Calculated properties

With DFT (PBE), we obtain for the (100) facet of Mg5ZnO6 (C2/m) (t_film = 12.8 Å) a mean distance to the nearest neighbour of 2.118 Å, a distance between the film's outermost nuclei of 10.78 Å and a shortest distance between two atoms of 2.099 Å.
Calculations on the (100) facet of TiNiSi2 (Pmn2_1) (t_film = 5.7 Å) with DFT (PBE) yield a mean distance to the nearest neighbour of 2.417 Å, a distance between the film's outermost nuclei of 4.102 Å and a shortest distance between two atoms of 2.314 Å.
With DFT (PBEsol), we obtain for the (10-10) facet of Au2CuSn3 (P-3m1) (t_film = 11.1 Å) a mean distance to the nearest neighbour of 2.671 Å, a distance between the film's outermost nuclei of 9.547 Å and a shortest distance between two atoms of 2.589 Å.
Calculations on the (110) facet of MgAgAs-type YAuPb (t_film = 14.3 Å) with DFT (PBEsol) yield a mean distance to the nearest neighbour of 2.884 Å, a distance between the film's outermost nuclei of 12.55 Å and a shortest distance between two atoms of 2.784 Å.
With DFT (PBEsol), we obtain for the (100) facet of ordered PtGe0.5Si0.5 (Pmn2_1) (t_film = 7.3 Å) a mean distance to the nearest neighbour of 2.400 Å, a distance between the film's outermost nuclei of 5.832 Å and a shortest distance between two atoms of 2.338 Å.
Calculations on the (110) facet of clinocervantite (antimony tetroxide) (t_film = 10.1 Å) with DFT (r2SCAN) yield a mean distance to the nearest neighbour of 1.972 Å, a distance between the film's outermost nuclei of 11.29 Å and a shortest distance between two atoms of 1.830 Å.
With DFT (PBE), we obtain for the (100) facet of W2MoSi6 (C2/m) (t_film = 11.8 Å) a mean distance to the nearest neighbour of 2.510 Å, a distance between the film's outermost nuclei of 11.37 Å and a shortest distance between two atoms of 2.356 Å.
Calculations on the (11-20) surface of MgCdS2 (R3m) (8.1 Å film) with DFT (r2SCAN) yield a mean distance to the nearest neighbour of 2.418 Å, a distance between the film's outermost nuclei of 6.613 Å and a shortest distance between two atoms of 2.368 Å.